2H-MoS2 (P63/mmc), Rh on Mo's site / G₀W₀@r2SCAN + r2SCAN+rVV10 relaxation energies (remark: less sure for a partly filled d or f shell; not converged with the cell's size; not checked against measurements) / (1+/0) charge transition level above the VBM: 0.25 eV / (0/1-) charge transition level above the VBM: 0.75 eV
β-Si3N4, Ge on the Si site (Ge_{Si}) / G₀W₀@r2SCAN + r2SCAN relaxation energies (remark: the host's gap may be too narrow; not converged with the cell's size; not checked against measurements) / (0/2-) charge transition level above the VBM: 5.12 eV
InGaZnO4 (P2/m), Os on the Ga site (Os_{Ga}), ordered cation arrangement, net magnetization 2 μB (q = +3), 1 μB (q = +2) / HSE06 / (3+/2+) charge transition level above the VBM: 1.07 eV / (3+/2+) charge transition level below the CBM: 1.95 eV
Si2ON2 (Cmc2_1), B on the O site (B_{O}) / r2SCAN with HSE06 band edges (remark: the host's gap may be too narrow) / (1+/0) charge transition level above the VBM: 2.33 eV / (1+/0) charge transition level below the CBM: 4.29 eV / (0/1-) charge transition level above the VBM: 3.69 eV / (0/1-) charge transition level below the CBM: 2.93 eV / (1-/2-) charge transition level above the VBM: 5.36 eV / (1-/2-) charge transition level below the CBM: 1.26 eV
zinc-blende SiGe (F-43m), interstitial Si, an ordered alloy, net spin 0 μB at charge +2 and 1 μB at charge +1 / HISS (remark: it has rearranged away from the named sites; one charge is never the lowest (negative U); this method missed its lab check) / (2+/1+) charge transition level above the VBM: 0.91 eV / (2+/1+) charge transition level below the CBM: 0.44 eV
Al7BN8 (Cm), Sb on the B site (Sb_{B}), alloy with an ordered atomic arrangement / r2SCAN with HSE06 band edges (remark: a charge may not be stable; the host's gap may be too narrow) / (2+/1+) charge transition level above the VBM: 2.69 eV / (2+/1+) charge transition level below the CBM: 2.40 eV / (1+/0) charge transition level above the VBM: 2.74 eV / (1+/0) charge transition level below the CBM: 2.34 eV
1T-HfSe2 (monolayer, free-standing), defect: Cl adatom / dielectric-dependent range-separated hybrid r2SCAN (remark: such values missed their lab check) / (1+/1-) charge transition level above the VBM: 0.62 eV / (1+/1-) charge transition level below the CBM: 1.43 eV / ε(+1/-1) − E_vac: -5.87 eV
alpha-Al2O3, Br on the O site (Br_{O}), total spin moment of 0 μB in the +5 charge state and 1 μB in the +4 charge state / HSE06 (remark: it has rearranged away from the named sites; one charge is never the lowest (negative U); an unsure charge correction) / (5+/4+) charge transition level above the VBM: 1.19 eV / (5+/4+) charge transition level below the CBM: 6.92 eV
ZrSiO4 (I41/amd), As on O's site / G₀W₀@r2SCAN + r2SCAN relaxation energies (remark: the host's gap may be too narrow; not converged with the cell's size; not checked against measurements) / (1+/0) charge transition level above the VBM: 3.67 eV / (0/1-) charge transition level above the VBM: 4.48 eV
A-La2O3, Pd at an interstitial site (Pd_{i}) / G₀W₀@r2SCAN + r2SCAN relaxation energies (remark: a lower state may be missing; less sure for a partly filled d or f shell; r2SCAN misplaces the host's 4f levels; an unsure finite-size correction; a charge may not be stable; the host's gap may be too narrow; not converged with the cell's size; not checked against measurements) / (4+/3+) charge transition level above the VBM: 1.07 eV
rutile SnO2 (P4_2/mnm), Ba on the Sn site (Ba_{Sn}) / G₀W₀@r2SCAN + r2SCAN relaxation energies (remark: the host's gap may be too narrow; the carriers probably lie mostly on the host's atoms; not converged with the cell's size; not checked against measurements) / (1-/2-) charge transition level above the VBM: 1.69 eV
4H-SiC, C-site vacancy next to B on the C site (V_{C}–B_{C}), energetically preferred configuration in each charge state / HSE06 (remark: not checked against measurements) / (0/1-) charge transition level above the VBM: 2.01 eV / pressure coefficient of the energy separation from the VBM up to the (0/-1) level: -4 meV/GPa / d[EC − ε(0/-1)]/dP: 7 meV/GPa
α-quartz SiO2 (P3_221), N at an interstitial site (N_{i}) / HSE06 (remark: a lower state may be missing; the host's gap may be too narrow; this method missed its lab check) / (2+/1+) charge transition level above the VBM: 1.38 eV / (2+/1+) charge transition level below the CBM: 6.45 eV / (1+/0) charge transition level above the VBM: 2.31 eV / (1+/0) charge transition level below the CBM: 5.51 eV / (0/1-) charge transition level above the VBM: 4.76 eV / (0/1-) charge transition level below the CBM: 3.06 eV
N on O's site in amorphous Ga-Zn oxide (Ga:Zn = 1:1), at an O site originally bonded to Ga at 1.84 Å, Ga at 1.89 Å, Zn at 1.91 Å / HSE06 (remark: a learned potential made the glass; not checked against measurements, and a related check on crystals missed; one site in one model) / (1+/1-) charge transition level above the VBM: 1.83 eV
wurtzite BeO (P63mc), Sb on Be's site / r2SCAN with HSE06 band edges (remark: not converged with the cell's size; an unsure finite-size correction; a charge may not be stable; the host's gap may be too narrow) / (3-/4-) charge transition level above the VBM: 8.98 eV / (3-/4-) charge transition level below the CBM: 0.58 eV / (4-/5-) charge transition level above the VBM: 9.19 eV / (4-/5-) charge transition level below the CBM: 0.38 eV
β-Ga2O3 (C2/m), Pt on the Ga site (Pt_{Ga}), Wyckoff position 4i, 6-fold coordinated by O, average bond length 2.00 Å / DD-RSH-CAM (remark: spin-orbit coupling matters here, and is left out; less sure for a partly filled d or f shell; a lower state may be missing; the carriers may be the host's own; a charge may not be stable; the host's gap may be too wide) / (3+/2+) charge transition level above the VBM: 0.56 eV / (3+/2+) charge transition level below the CBM: 5.19 eV / (2+/1+) charge transition level above the VBM: 0.98 eV / (2+/1+) charge transition level below the CBM: 4.76 eV
V substituting for W in a free-standing 2H-WTe2 monolayer / rev-vdW-DF2 (remark: such values missed their lab check) / (0/1-) charge transition level above the VBM: 0.38 eV / (0/1-) charge transition level below the CBM: 0.72 eV / ε(0/-1) − E_vac: -4.52 eV
interstitial O in amorphous In-Ga-Zn oxide (In:Ga:Zn = 4:2:3), at a site where it rests at charge 0 as a peroxide ion, with O bonded to In at 2.12 Å, In at 2.20 Å, In at 2.55 Å, and O bonded to Zn at 1.94 Å, In at 2.18 Å, Ga at 2.23 Å / r²SCAN (remark: a learned potential made the glass; not checked against measurements, and a related check on crystals missed; one site in one model; includes a lasting rearrangement of the glass) / (0/2-) charge transition level above the VBM: 0.58 eV
wurtzite AlN (P63mc), Mg on Al's site next to interstitial H, in its lowest form at each charge / HSEsol (remark: not checked against measurements) / (1+/0) charge transition level above the VBM: 0.09 eV / pressure coefficient of the energy separation from the VBM up to the (+1/0) level: -4 meV/GPa / d[EC − ε(+1/0)]/dP: 46 meV/GPa
cubic CaF2, B on the Ca site (B_{Ca}) / r2SCAN with HSE06 band edges (remark: an unsure finite-size correction; the host's gap may be too narrow; this method missed its lab check) / (2-/3-) charge transition level above the VBM: 9.12 eV / (2-/3-) charge transition level below the CBM: 0.33 eV
HfZrO4 (Pc), Mn on Hf's site, an ordered alloy, in its lowest form at each charge / HSE06 (remark: not checked against measurements) / (1-/2-) charge transition level above the VBM: 2.74 eV / pressure coefficient of the energy separation from the VBM up to the (-1/-2) level: 40 meV/GPa / d[EC − ε(-1/-2)]/dP: -29 meV/GPa
alpha-As2Te3 (C2/m), Hf on As's site, on the 4i site with 6 Te neighbours at a mean 2.87 Å / HSE06 + a hydrogenic model with r2SCAN's band mass (remark: spin-orbit coupling matters here, and is left out; less sure for a partly filled d or f shell; this method missed its lab check) / (1+/0) charge transition level above the VBM: 0.76 eV / (1+/0) charge transition level below the CBM: 0.00 eV
2H-MoTe2 (P63/mmc), H on Te's site / DD-RSH-CAM (remark: this method missed its lab check) / (1+/0) charge transition level above the VBM: 0.21 eV / (1+/0) charge transition level below the CBM: 0.93 eV / (0/1-) charge transition level above the VBM: 0.66 eV / (0/1-) charge transition level below the CBM: 0.48 eV
GaN, native N interstitial next to a native N interstitial (N_{i}–N_{i}), energetically preferred configuration in each charge state / r²SCAN (remark: not checked against measurements) / (1+/0) charge transition level above the VBM: 1.59 eV / pressure coefficient of the energy separation from the VBM up to the (+1/0) level: -3 meV/GPa / d[EC − ε(+1/0)]/dP: 38 meV/GPa
N substituting for S in free-standing monolayer 1T-SnS2 / HSE06 (remark: the defect holds the carrier little better than the perfect sheet does; the same atoms are lower as another defect; such values missed their lab check) / (2+/1+) charge transition level above the VBM: 0.25 eV / (2+/1+) charge transition level below the CBM: 2.27 eV / ε(+2/+1) − E_vac: -7.19 eV
Cl on Se's site in free-standing monolayer 1T-PtSe2 / rev-vdW-DF2 (remark: such values missed their lab check) / (1+/0) charge transition level above the VBM: 0.63 eV / (1+/0) charge transition level below the CBM: 0.67 eV / ε(+1/0) − E_vac: -5.23 eV / (0/1-) charge transition level above the VBM: 1.53 eV / (0/1-) charge transition level below the CBM: -0.23 eV / ε(0/-1) − E_vac: -4.33 eV
monoclinic HfO2, H at an interstitial site next to C on the O site (H_{i}–C_{O}), O site type: 3 × Hf at mean 2.08 Å, spin polarization 1 μB at q = +2 and 0 μB at q = +1 / DD-r2SCAN (remark: it has rearranged away from the named sites; one charge is never the lowest (negative U)) / (2+/1+) charge transition level above the VBM: 2.95 eV / (2+/1+) charge transition level below the CBM: 3.63 eV
rhombohedral YOF (R-3m), In on Y's site / G₀W₀@r2SCAN + r2SCAN relaxation energies (remark: the host's gap may be too narrow; the carriers probably lie mostly on the host's atoms; not converged with the cell's size; not checked against measurements) / (0/2-) charge transition level above the VBM: 5.44 eV
Y_ad on free-standing ML h-BN / r2SCAN+rVV10 (remark: such values missed their lab check) / (2+/1+) charge transition level above the VBM: -1.11 eV / ε(+2/+1) − E_vac: -7.15 eV / (1+/0) charge transition level above the VBM: 2.11 eV / ε(+1/0) − E_vac: -3.93 eV
tetragonal BaTiO3, H on the O site (H_{O}), site 1b, first coordination shell 2 × Ti, average site–Ti distance 2.05 Å / DD-RSH-CAM (remark: the perfect host is probably unstable at 0 K; this method missed its lab check) / (1+/0) charge transition level above the VBM: 3.30 eV / (1+/0) charge transition level below the CBM: 1.06 eV
W-doped Janus 2H-WSSe monolayer, W on the Se sublattice, free-standing / dielectric-dependent range-separated hybrid r2SCAN (remark: such values missed their lab check) / (2+/1+) charge transition level above the VBM: -0.21 eV / (2+/1+) charge transition level below the CBM: 2.97 eV / ε(+2/+1) − E_vac: -6.32 eV / (1+/0) charge transition level above the VBM: 1.11 eV / (1+/0) charge transition level below the CBM: 1.65 eV / ε(+1/0) − E_vac: -5.00 eV
WO3 (P21/c), Sn on W's site / DD-RSH-CAM / (2-/3-) charge transition level above the VBM: 3.22 eV / (2-/3-) charge transition level below the CBM: 0.67 eV